Calculated properties

## gas-phase insertion reaction of SiHCl with TaF5 giving Ta(SiHClF)F4
ωB97M-V//ωB97X-D3(BJ) results
remark: this method missed its lab check on transition metals' reaction enthalpies
reaction enthalpy at 298 K: -135.1 kJ/mol
Gibbs energy of reaction at 100 °C and 1 bar: -79.0 kJ/mol
Gibbs energy of reaction at 200 °C and 1 bar: -63.1 kJ/mol
Gibbs energy of reaction at 300 °C and 1 bar: -47.3 kJ/mol
Gibbs energy of reaction at 400 °C and 1 bar: -31.5 kJ/mol

## gas-phase protolysis Ru(acac)2(CO)2 + HCl → Ru(acac)Cl(CO)2 + Hacac, Hacac: acetylacetone (enol), acac: acetylacetonate
ωB97M-V//ωB97X-D3(BJ) results
remark: this method missed its lab check on transition metals' reaction enthalpies
reaction enthalpy at 298 K: 68.5 kJ/mol
Gibbs energy of reaction at 100 °C and 1 bar: 44.0 kJ/mol
Gibbs energy of reaction at 200 °C and 1 bar: 36.9 kJ/mol
Gibbs energy of reaction at 300 °C and 1 bar: 29.9 kJ/mol
Gibbs energy of reaction at 400 °C and 1 bar: 23.0 kJ/mol

## metathesis reaction IrCl3 + SiH2I2 → IrCl2I + SiH2ClI in the gas phase
r²SCAN-D4//ωB97X-D3(BJ) results
remark: not checked against measurements; strong spin-orbit coupling is left out
reaction enthalpy at 298 K: -65.7 kJ/mol

## reaction CoCl2(g) + SiH2Cl2(g) → Co(SiHCl2)Cl(g) + HCl(g)
PBE0-D3(BJ)//ωB97X-D3(BJ) results
remark: not checked against measurements; a ground state's spin is unsure; an atom bridges the metal and another atom in the product
reaction enthalpy at 298 K: 129.3 kJ/mol

## gas-phase protolysis Ir(acac)(cod) + HN(CH3)2 → Ir(N(CH3)2)(cod) + Hacac, Hacac: acetylacetone (enol), acac: acetylacetonate, cod: 1,5-cyclooctadiene
ωB97M-V//ωB97X-D3(BJ) results
remark: this method missed its lab check on transition metals' reaction enthalpies
reaction enthalpy at 298 K: 167.1 kJ/mol
Gibbs energy of reaction at 100 °C and 1 bar: 157.0 kJ/mol
Gibbs energy of reaction at 200 °C and 1 bar: 154.2 kJ/mol
Gibbs energy of reaction at 300 °C and 1 bar: 151.5 kJ/mol
Gibbs energy of reaction at 400 °C and 1 bar: 148.7 kJ/mol

## gas-phase insertion reaction of GeH2 with HfF4 giving Hf(GeH2F)F3
PBE0-D3(BJ)//ωB97X-D3(BJ) results
remark: the same calculation in ωB97M-V missed its lab check on transition metals' reaction enthalpies; the bond is only partly broken in the product
reaction enthalpy at 298 K: -63.6 kJ/mol

## VOCl3 + SiH2Cl2 → V(SiH2ClO)Cl4 (addition, gas phase)
CCSD(T)//ωB97X-D3(BJ) results
remark: not checked against measurements
reaction enthalpy at 298 K: 80.5 kJ/mol

## protonolysis reaction WO(CH3O)2Cl2(g) + CH3OH(g) → WO(CH3O)3Cl(g) + HCl(g)
PW6B95-D3(BJ)//ωB97X-D3(BJ) results
remark: the same calculation in ωB97M-V missed its lab check on transition metals' reaction enthalpies
reaction enthalpy at 298 K: 10.2 kJ/mol

## bimolecular gas-phase abstraction step SiH3 + WOF4 → SiH3F + WOF3
ωB97M-V//ωB97X-D3(BJ) results
remark: this method missed its lab check on transition metals' reaction enthalpies; strong spin-orbit coupling is left out
reaction enthalpy at 298 K: -100.7 kJ/mol
Gibbs energy of reaction at 100 °C and 1 bar: -112.1 kJ/mol
Gibbs energy of reaction at 200 °C and 1 bar: -114.6 kJ/mol
Gibbs energy of reaction at 300 °C and 1 bar: -116.9 kJ/mol
Gibbs energy of reaction at 400 °C and 1 bar: -119.1 kJ/mol

## the gas-phase reaction CH2CCHNH2 → CH2CCNH + H2
ωB97M-V//PBE0-D3(BJ) results
remark: not checked against measurements
reaction enthalpy at 298 K: 144.5 kJ/mol

## gas-phase abstraction Ta((CH3)3CN)(N(CH3)2)3 + OH → Ta((CH3)3CN)(CH3NCH2)(N(CH3)2)2 + H2O
PW6B95-D3(BJ)//ωB97X-D3(BJ) results
remark: the same calculation in ωB97M-V missed its lab check on transition metals' reaction enthalpies
reaction enthalpy at 298 K: -119.1 kJ/mol

## gas-phase protolysis Sb(N(CH3)2)3 + N2H4 → Sb(N(CH3)2)2(NH2NH) + HN(CH3)2
ωB97M-V//ωB97X-D3(BJ) results
reaction enthalpy at 298 K: 0.4 kJ/mol
Gibbs energy of reaction at 100 °C and 1 bar: -6.0 kJ/mol
Gibbs energy of reaction at 200 °C and 1 bar: -7.7 kJ/mol
Gibbs energy of reaction at 300 °C and 1 bar: -9.4 kJ/mol
Gibbs energy of reaction at 400 °C and 1 bar: -11.2 kJ/mol

## gas-phase ligand exchange Rh(acac)(cod) + SiH3N(CH3)2 → Rh(N(CH3)2)(cod) + SiH3OC(CH3)(CHC(CH3)(O)), acac: acetylacetonate, cod: 1,5-cyclooctadiene
PBE0-D3(BJ)//ωB97X-D3(BJ) results
remark: not checked against measurements
reaction enthalpy at 298 K: 158.8 kJ/mol

## gas-phase abstraction Al(CH3CH(CH3)O)(CH3)2 + NH2 → Al(CH3CH(CH3)O)(CH2)(CH3) + NH3
PW6B95-D3(BJ)//ωB97X-D3(BJ) results
reaction enthalpy at 298 K: -31.6 kJ/mol

## protonolysis reaction Si(CH3)2(OCH3)2(g) + CH3OH(g) → Si(CH3)(OCH3)3(g) + CH4(g)
PBE0-D3(BJ)//ωB97X-D3(BJ) results
reaction enthalpy at 298 K: -109.0 kJ/mol

## the gas-phase protolysis CoCl2 + CH3CH(CH3)OH → Co(CH3CH(CH3)O)Cl + HCl
PBE0-D3(BJ)//ωB97X-D3(BJ) results
remark: the same calculation in ωB97M-V missed its lab check on transition metals' reaction enthalpies
reaction enthalpy at 298 K: 57.2 kJ/mol